r²SCAN predicts that Li6BaAu (R-3m) has a volume of 24.0 Å³ per atom. r²SCAN gives CsLiO (Pnma, #62) a volume of 19.4 Å³ per atom. r²SCAN gives SrCuSb (P6₃/mmc, #194) a volume of 26.1 Å³ per atom. r²SCAN gives YPdZn (Pnma, #62) a volume of 19.4 Å³ per atom. r²SCAN gives Mo₂Ir₂C (R3̄m, #166) a volume of 13.0 Å³ per atom. r2SCAN+rVV10 predicts that CsKCdPb (P2₁/m, #11) has a volume of 41.5 Å³ per atom. r²SCAN predicts that BaSb₂Te₂S₂ (P1̄, #2) has a volume of 34.7 Å³ per atom. r2SCAN+rVV10 predicts that K2Ga2As2O7 (Imm2) has a volume of 17.7 Å³ per atom.